Q: What does LDA+SOC give for a 2D sheet of Se4SnTi?
A: The calculated band gap is 0.00 eV.

Q: What does GFN1-xTB (tight binding) give for Ge2Si3Sn (P3m1, no. 156)?
A: The volume is 24.1 Å³ per atom.